{"formula": "hexagonal AlBNSb", "sg": "P-6m2, no. 187", "xc": "PBE0", "theoretical E_gap [eV]": 0.7}
{"formula": "orthorhombic Fe2PtPd3Ni2", "sg": "Amm2, no. 38", "case": "under uniaxial strain of +2.4% in the [010] direction", "xc": "PBEsol", "theoretical E_gap [eV]": 0.0}